Calculated properties

Pb2TiO6 (Pbcn) was studied in r2SCAN+rVV10, where its atomic volume equals 12.3 Å³/atom. Within HSE06, MgGa2O4 (P2/c) is found to have an atomic volume of 10.1 Å³/atom. Within r2SCAN+rVV10, TcAs23Te24Se24 (P1) is found to have an atomic volume of 28.6 Å³/atom. Ag10Ru(PO4)4F (C2) was studied in r2SCAN, where its atomic volume equals 13.7 Å³/atom. CsRbNi12In14 (R3m) was studied in r2SCAN+rVV10, where its atomic volume equals 20.0 Å³/atom. NaSn2I5 (Cmcm) was studied in r2SCAN, where its atomic volume equals 44.6 Å³/atom. Nb5Pd5Te2 (P-4m2) was studied in r2SCAN, where its atomic volume equals 19.8 Å³/atom. TiPt2Zn (P4/mmm) was studied in r2SCAN, where its atomic volume equals 14.9 Å³/atom. Within HSE06, Cd16Ga16O15N16Te (P1) is found to have an atomic volume of 13.8 Å³/atom. Within r2SCAN+U, CuBe2AlO4 (P-3m1) is found to have an atomic volume of 8.3 Å³/atom. Bi2BeS4 (P2_1/c) was studied in r2SCAN, where its atomic volume equals 24.3 Å³/atom. Within r2SCAN+U+rVV10, CuReO4 (P-1) is found to have an atomic volume of 13.0 Å³/atom. Nd15Bi2O4(AsO4)15 (P1) was studied in r2SCAN, where its atomic volume equals 13.4 Å³/atom. Th5Si3 (P6_3/mcm) was studied in r2SCAN, where its atomic volume equals 27.1 Å³/atom. Al3NbO4(PO4)2 (P3_1) was studied in r2SCAN, where its atomic volume equals 14.4 Å³/atom. PtSi2 (Pa-3) was studied in r2SCAN, where its atomic volume equals 16.9 Å³/atom. CsTlGa2S4 (C2/c) was studied in r2SCAN, where its atomic volume equals 27.7 Å³/atom. Within r2SCAN, CaScAl (I4/mmm) is found to have an atomic volume of 27.7 Å³/atom. Within r2SCAN, TiNb7N12 (Pmm2) is found to have an atomic volume of 10.2 Å³/atom. KNa11Rh6F36 (P3) was studied in r2SCANh, where its atomic volume equals 13.0 Å³/atom. Li4Cd2SnGeO8 (Pm) was studied in HSEsol, where its atomic volume equals 11.9 Å³/atom. Within r2SCAN, Ti9Ta3Pd16 (P4/mmm) is found to have an atomic volume of 15.7 Å³/atom. Within r2SCAN, CaSn4Te5 (C2/m) is found to have an atomic volume of 32.6 Å³/atom. Within r2SCAN, Hf15Ti47TaSi (Pm) is found to have an atomic volume of 18.4 Å³/atom.